Simulation summary

orthorhombic strontium yttrium aluminum oxide Sr2YAlO5 (space group Pbcm)
functional: r2SCAN
net spin moment: 0.00 μ_B/atom